CaMoSiO₅ (space group C2/c), substitutional Al impurity at the Si site, 1 out of 4; r2SCAN+D3(BJ)-ATM; calculated largest Eg near the Fermi energy: 1.970 eV; calculated energy gap between occupied and unoccupied states: 0.000 eV
Cd₅ZnS₆ (space group P31m); HSE06 hybrid DFT; calculated largest Eg near the Fermi energy: 2.319 eV; calculated energy gap between occupied and unoccupied states: 2.319 eV
PdTl₂Cl₆ (space group Fm3̄m), substitutional Sn impurity at the Tl site, 1 out of 8; rev-vdW-DF2; calculated largest Eg near the Fermi energy: 0.727 eV; calculated energy gap between occupied and unoccupied states: 0.000 eV
KNaS (space group P4/nmm), neutral K-on-Na antisite, 24-atom cell; HSE06 hybrid DFT; calculated largest Eg near the Fermi energy: 3.602 eV; calculated energy gap between occupied and unoccupied states: 3.602 eV
InGa₃PSb₃ (space group Amm2), substitutional Te impurity at the Sb site (next to 3 Ga and 1 In), 1 out of 12; HSE06 hybrid DFT; calculated largest Eg near the Fermi energy: 0.460 eV; calculated energy gap between occupied and unoccupied states: 0.000 eV
WMo3SSe7 (space group Pm), Fe substituting for Mo (site 1 of 3), 1 in 12; r2SCAN+rVV10; calculated largest Eg near the Fermi energy: 0.313 eV; calculated energy gap between occupied and unoccupied states: 0.313 eV
dimagnesium tricarbide (space group Pnnm), substitutional Zn impurity at the C site (2-fold site), 1 out of 24; revTPSS (remark: doubtful: the moment doesn't fit the electron count, so bands are partly filled on this k-mesh); calculated largest Eg near the Fermi energy: 1.236 eV; calculated energy gap between occupied and unoccupied states: 0.000 eV
silicon(IV) selenide (space group P2₁/c), substitutional Sn impurity at the Si site (site 2 of 2), 1 out of 8; AK13; calculated largest Eg near the Fermi energy: 2.398 eV; calculated energy gap between occupied and unoccupied states: 2.398 eV; vs expt.: undoped SiSe2 (phase not stated): band gap 2.4 eV